First-principles data

Task: estimate the r2SCAN result for Al1 Ga1 Y1 [Pnma, no. 62].
Answer: mean interband ε2 from 800 to 2500 nm 31

Q: What does r2SCAN give for Cu1 La2 Pt3 Sn4 [P-4m2, no. 115]?
A: The mean interband ε2 from 800 to 2500 nm is 24.

Task: estimate the r²SCAN+rVV10 result for TiNbTe4 [C2/m].
Answer: mean interband ε2 from 800 to 2500 nm 19

Task: estimate the r2SCAN result for Zr4Sn2CN [P-3m1].
Answer: mean interband ε2 from 800 to 2500 nm 28

Task: estimate the r2SCAN result for Rh4 Si3 Sn1 [Pm, no. 6].
Answer: mean interband ε2 from 800 to 2500 nm 11

Task: estimate the r2SCAN result for Pd9 Sb2 Sr1 [I4$_1$/amd, no. 141].
Answer: mean interband ε2 from 800 to 2500 nm 41

Task: estimate the r2SCAN result for Ag1 Pt1 Sr1 [P2$_1$/c, no. 14].
Answer: mean interband ε2 from 800 to 2500 nm 26

Task: estimate the r2SCAN result for Ga3 Ge1 Rh1 Y1 [I4mm, no. 107].
Answer: mean interband ε2 from 800 to 2500 nm 39

Q: What does r2SCAN give for Si2 Y3 [P4/mbm, no. 127]?
A: The mean interband ε2 from 800 to 2500 nm is 22.

Q: What does r2SCAN give for La2Rh6GeB [Pmmn]?
A: The mean interband ε2 from 800 to 2500 nm is 35.

Q: What does r2SCAN give for Al1 Sn2 Sr1 [P2$_1$/m, no. 11]?
A: The mean interband ε2 from 800 to 2500 nm is 13.

Q: What does r2SCAN give for Ag2 Au15 Ba2 [R-3m, no. 166]?
A: The mean interband ε2 from 800 to 2500 nm is 47.

Q: What does r2SCAN give for YHf2Ir2 [I4/mmm]?
A: The mean interband ε2 from 800 to 2500 nm is 28.

Q: What does r²SCAN+rVV10 give for Pd5AlI2 [I4/mmm]?
A: The mean interband ε2 from 800 to 2500 nm is 14.

Task: estimate the r2SCAN result for Al1 Au4 Mg1 [C2/m, no. 12].
Answer: mean interband ε2 from 800 to 2500 nm 37

Task: estimate the r2SCAN result for Sc3Te [P4/mmm].
Answer: mean interband ε2 from 800 to 2500 nm 21